DFT results

RPBE predicts that a single Pd adatom at a close-packed step of V(110) (remark: the same calculation in r2SCAN+rVV10 missed its lab check on barriers) has a step-down diffusion barrier via the hopping mechanism, relative to the upper-edge site of 1.045 eV.